Task: estimate the PBEsol on HSE06 geometries result for interstitial hydrogen in alpha-quartz silicon(IV) oxide (charge 0, spin 1/2, about C2 symmetry, nucleus: O with 2 Si at 1.61 Å, 2.72 Å from the atom with the most spin, mean of 2 alike) (remark: this charge is never the stable one).
Answer: a_iso(¹⁷O) -1.64 MHz, A_dip(¹⁷O) (A∥ = A_iso + 2A_dip) -1.91 MHz, ¹⁷O quadrupolar coupling constant C_Q -5.22 MHz and spin density integrated over the atom's Voronoi cell 0.010 electrons